Cl_S in free-standing monolayer 2H-WS2 under 2% biaxial tensile strain was studied in HSE06 hybrid DFT (remark: depends on the cell's size; such values missed their lab check), where its (+/0) charge transition level above the VBM equals 1.27 eV, its donor ionization energy (+/0) equals 0.60 eV and its (+1/0) transition level referenced to vacuum equals -4.75 eV.
Ir on In's site in zinc-blende InP (F-43m) (net spin 2 μB at charge 0 and 3 μB at charge -1) was studied in DD-r2SCAN (remark: the spin is unsure), where its acceptor ionization energy (0/-) equals 1.05 eV and its (0/-) charge transition level below the CBM equals 0.43 eV.
Molybdenum substituting for aluminum in AlSb was studied in DD-RSH-CAM (remark: spin-orbit coupling matters here, and is left out; less sure for a partly filled d or f shell), where its (+/0) charge transition level above the VBM equals 0.58 eV, its donor ionization energy (+/0) equals 1.21 eV, its acceptor ionization energy (0/-) equals 1.08 eV and its (0/-) charge transition level below the CBM equals 0.71 eV.
Within DD-r2SCAN, O on N's site next to O on N's site in wurtzite AlN (P63mc) (in its lowest form at each charge) (remark: not checked against measurements) is found to have a (0/2-) charge transition level above the VBM of 6.09 eV, a d(E_T − E_V)/dp, 0/-2 level of 16 meV/GPa and a pressure coefficient of E_C − ε(0/-2) of 28 meV/GPa.
Within G0W0@r2SCAN + r2SCAN relaxation energies, As on Si's site in alpha-Si3N4 (P31c) (on the 6c site with 4 N neighbours at a mean 1.74 Å) (remark: the host's gap may be too narrow; not converged with the cell's size; not checked against measurements) is found to have a (+/-) charge transition level above the VBM of 3.72 eV.
Within r2SCAN meta-GGA, nitrogen substituting for oxygen in m-HfO2 (O site surrounded by 3 Hf atoms averaging 2.08 Å away, m_tot(q = +2) = 1 μB, m_tot(q = +1) = 0 μB, q = +1 not in its ground-state configuration) (remark: it has rearranged away from the named sites; one charge is never the lowest (negative U); this method missed its lab check) is found to have a (2+/+) charge transition level above the VBM of 1.27 eV and a (2+/+) charge transition level below the CBM of 3.31 eV.
Cr_W with adjacent adsorbed H in monolayer 2H-WSe2 without substrate was studied in dielectric-dependent range-separated hybrid r2SCAN (remark: the same atoms are lower as another defect; such values missed their lab check), where its (+/0) charge transition level above the VBM equals 0.21 eV, its donor ionization energy (+/0) equals 2.37 eV, its (+1/0) transition level referenced to vacuum equals -5.56 eV, its acceptor ionization energy (0/-) equals 1.77 eV, its (0/-) charge transition level below the CBM equals 0.81 eV and its (0/-1) transition level referenced to vacuum equals -4.00 eV.
A substitutional tin impurity neighboring interstitial silicon in Si (μ_tot(q = +2) = 0 μB, μ_tot(q = +1) = 1 μB) was studied in HISS (remark: one charge is never the lowest (negative U); this method missed its lab check), where its (2+/+) charge transition level above the VBM equals 0.90 eV and its (2+/+) charge transition level below the CBM equals 0.52 eV.
a vacancy of Mo beside an adatom of H in free-standing monolayer 2H-MoTe2 was studied in r2SCAN+rVV10+SOC (remark: its spin or shape changed in this method; such values missed their lab check), where its (2+/+) charge transition level above the VBM equals -0.63 eV, its (2+/+) charge transition level below the CBM equals 1.66 eV and its (+2/+1) transition level referenced to vacuum equals -5.57 eV.
Nickel substituting for yttrium in cubic Y2O3 (ground-state configuration in each charge state) was studied in r2SCAN meta-GGA (remark: not checked against measurements), where its acceptor ionization energy (0/-) equals 1.17 eV, its d(E_T − E_V)/dp, 0/-1 level equals 38 meV/GPa and its pressure coefficient of E_C − ε(0/-1) equals -10 meV/GPa.
Within HSE06 hybrid DFT, fluorine substituting for nitrogen neighboring lithium substituting for gallium in GaN (ground-state configuration in each charge state) (remark: not checked against measurements) is found to have a (+/0) charge transition level above the VBM of 0.33 eV, a d(E_T − E_V)/dp, +1/0 level of -12 meV/GPa and a pressure coefficient of E_C − ε(+1/0) of 50 meV/GPa.
Within HSE06 hybrid DFT, aluminum substituting for silicon in alpha-quartz SiO2 (P3221) (μ_tot(q = 0) = 1 μB, μ_tot(q = -1) = 0 μB) is found to have an acceptor ionization energy (0/-) of 1.32 eV and a (0/-) charge transition level below the CBM of 6.50 eV.
Within DD-r2SCAN, a germanium vacancy neighboring hydrogen at an interstitial site in rutile GeO2 (P42/mnm) (ground-state configuration in each charge state) (remark: not checked against measurements) is found to have a (2-/3-) charge transition level above the VBM of 2.49 eV, a d(E_T − E_V)/dp, -2/-3 level of 8 meV/GPa and a pressure coefficient of E_C − ε(-2/-3) of 44 meV/GPa.
Within DD-RSH-CAM, Sc on Ce's site in ceria (CeO2) (Fm-3m) (remark: less sure for a partly filled d or f shell; r2SCAN misplaces the host's 4f levels; this method missed its lab check) is found to have a (2+/+) charge transition level above the VBM of 1.52 eV, a (2+/+) charge transition level below the CBM of 3.62 eV, a (+/-) charge transition level above the VBM of 1.96 eV and a (+/-) charge transition level below the CBM of 3.17 eV.
Titanium substituting for cadmium in zinc-blende CdS (F-43m) was studied in G0W0@r2SCAN + r2SCAN relaxation energies (remark: less sure for a partly filled d or f shell; not converged with the cell's size; not checked against measurements), where its (2+/+) charge transition level above the VBM equals 1.41 eV.
Within dielectric-dependent range-separated hybrid r2SCAN, an adatom of Ni on free-standing monolayer GaS (remark: the same atoms are lower as another defect; such values missed their lab check) is found to have an acceptor ionization energy (0/-) of 3.69 eV, a (0/-) charge transition level below the CBM of 0.60 eV and a (0/-1) transition level referenced to vacuum of -3.65 eV.
Within DD-r2SCAN, As on Si's site next to F on C's site in 4H-SiC (P63mc) (in its lowest form at each charge) (remark: not checked against measurements) is found to have a (2+/+) charge transition level above the VBM of 2.06 eV, a d(E_T − E_V)/dp, +2/+1 level of 10 meV/GPa and a pressure coefficient of E_C − ε(+2/+1) of -7 meV/GPa.
Within HSE06 hybrid DFT, Ni on Zr's site in ZrO2 (Pca21) (remark: less sure for a partly filled d or f shell; the host's gap may be too narrow; this method missed its lab check) is found to have a (2+/-) charge transition level above the VBM of 1.15 eV, a (2+/-) charge transition level below the CBM of 4.37 eV, a (-/2-) charge transition level above the VBM of 1.30 eV, a (-/2-) charge transition level below the CBM of 4.23 eV, a (2-/3-) charge transition level above the VBM of 5.09 eV and a (2-/3-) charge transition level below the CBM of 0.43 eV.
Within HSE06 hybrid DFT, In on Ge's site in diamond-cubic Ge (Fd-3m) (remark: an unsure finite-size correction; spin-orbit coupling matters here, and is left out; may be too deep; this method missed its lab check) is found to have an acceptor ionization energy (0/-) of 0.08 eV and a (0/-) charge transition level below the CBM of 0.68 eV. Measurements on Ge (diamond, Fd-3m) find a defect level above the valence band of 0.0112 eV (for In, acceptor) and a defect level above the valence band of 0.0112 eV (for In, acceptor, substitutional).
Within HSE06 hybrid DFT, ruthenium at an interstitial site in bixbyite In2O3 (remark: a lower state may be missing; less sure for a partly filled d or f shell; the host's gap may be too narrow; this method missed its lab check) is found to have a (4+/3+) charge transition level above the VBM of 0.80 eV, a (4+/3+) charge transition level below the CBM of 1.80 eV, a (3+/2+) charge transition level above the VBM of 1.55 eV and a (3+/2+) charge transition level below the CBM of 1.05 eV.
Within r2SCAN+rVV10+SOC, a single In atom adsorbed on a suspended h-BN monolayer (remark: the electrons may not be bound; such values missed their lab check) is found to have an acceptor ionization energy (0/-) of 4.91 eV and a (0/-1) transition level referenced to vacuum of -1.13 eV.
Germanium substituting for aluminum in alpha-Al2O3 (ground-state configuration in each charge state) was studied in HSE06 hybrid DFT (remark: not checked against measurements), where its (+/-) charge transition level above the VBM equals 5.64 eV, its d(E_T − E_V)/dp, +1/-1 level equals 34 meV/GPa and its pressure coefficient of E_C − ε(+1/-1) equals 18 meV/GPa.
Lead substituting for hafnium in HfZrO4 (P-1) (atomically ordered alloy) was studied in G0W0@r2SCAN + r2SCAN relaxation energies (remark: spin-orbit coupling matters here, and is left out; the host's gap may be too narrow; the carriers probably lie mostly on the host's atoms; not converged with the cell's size; not checked against measurements), where its (0/2-) charge transition level above the VBM equals 3.02 eV.
interstitial O in a non-crystalline In-Ga-Zn mixed oxide (In:Ga:Zn = 2:1:2 by moles of metal) (site with a peroxide configuration at q = 0, O–Zn = 1.95 Å and O–In = 2.14 Å on one O, O–In = 2.17 and 2.34 Å on the other) was studied in r2SCAN meta-GGA (remark: a learned potential made the glass; not checked against measurements, and a related check on crystals missed; one site in one model), where its (0/2-) charge transition level above the VBM equals 0.84 eV.
Interstitial Cr in MgAl2O4 spinel (Fd-3m) was studied in r2SCAN with HSE06 band edges (remark: a lower state may be missing; less sure for a partly filled d or f shell; an unsure finite-size correction; the host's gap may be too narrow), where its (3+/2+) charge transition level above the VBM equals 4.09 eV and its (3+/2+) charge transition level below the CBM equals 3.10 eV.
Within r2SCAN+rVV10+SOC, Ta_Mo in free-standing monolayer 2H-MoS2 under 4% biaxial tensile strain (remark: such values missed their lab check) is found to have an acceptor ionization energy (0/-) of 0.44 eV, a (0/-) charge transition level below the CBM of 0.43 eV and a (0/-1) transition level referenced to vacuum of -5.46 eV.
Interstitial P in HfSiO4 (I41/amd) was studied in G0W0@r2SCAN + r2SCAN relaxation energies (remark: a lower state may be missing; an unsure finite-size correction; the host's gap may be too narrow; not converged with the cell's size; not checked against measurements), where its (5+/3+) charge transition level above the VBM equals 2.96 eV and its (3+/+) charge transition level above the VBM equals 4.22 eV.
Within r2SCAN with HSE06 band edges, Mo on Si's site in Si2ON2 (Cmc21) (remark: less sure for a partly filled d or f shell; an unsure finite-size correction; the host's gap may be too narrow) is found to have a (2-/3-) charge transition level above the VBM of 5.79 eV and a (2-/3-) charge transition level below the CBM of 0.82 eV.
Within DD-RSH-CAM + a hydrogenic model with r2SCAN's band mass, hafnium substituting for gallium in ZnInGaO4 (R3m) (remark: spin-orbit coupling matters here, and is left out; less sure for a partly filled d or f shell; the host's gap may be too wide; this method missed its lab check) is found to have a (+/0) charge transition level above the VBM of 4.44 eV and a donor ionization energy (+/0) of 0.03 eV.
Within DD-PBE0 on r2SCAN geometries, an interstitial In atom in fluorinated silicate glass (SiOF) containing 7% F (mean over the most stable site of each cell) (remark: not checked against measurements; the glass is a bond-switching model) is found to have a (3+/2+) charge transition level above the VBM of 2.50 eV, a (2+/+) charge transition level above the VBM of 2.55 eV and a (+/0) charge transition level above the VBM of 8.03 eV.
Within HSE06 hybrid DFT, a monovacancy neighboring hydrogen at an interstitial site in cubic diamond (C) (ground-state configuration in each charge state) is found to have an acceptor ionization energy (0/-) of 2.35 eV, a d(E_T − E_V)/dp, 0/-1 level of -2 meV/GPa and a pressure coefficient of E_C − ε(0/-1) of 8 meV/GPa.
Sulfur substituting for oxygen in trigonal YOF was studied in r2SCAN with HSE06 band edges (remark: an unsure finite-size correction; the host's gap may be too narrow), where its (6+/4+) charge transition level above the VBM equals 1.31 eV, its (6+/4+) charge transition level below the CBM equals 5.33 eV, its (4+/2+) charge transition level above the VBM equals 1.32 eV and its (4+/2+) charge transition level below the CBM equals 5.32 eV.